We ran PET-OMat-S+D3(BJ) (machine-learned potential) on a neutral missing Li atom (2-fold site) in alpha-Li3N (in-plane strain: +1% biaxial, plane: (0001), cell size: 32 atoms, μ_Li at the Li-rich limit) and found that its formation enthalpy is 2.87 eV. We ran SevenNet-0 (machine-learned potential) on a neutral Ga vacancy in Nb2GaC in P63/mmc (32-atom cell, from the pure elements) and found that its formation enthalpy is 1.87 eV. When a neutral missing C atom in CNNb2 in R-3m, No. 166 (28 atoms per supercell, pure elements as reference) is calculated with MACE-MPA-0 (machine-learned potential), the formation enthalpy is 0.66 eV. We ran AM05 on a neutral As-on-Sb antisite (next to 2 Al and 2 B) in BAlSbAs in P1 (48-atom cell, from the pure elements) (remark: doubtful: it includes the strain energy of another functional's geometry) and found that its formation enthalpy is -0.60 eV.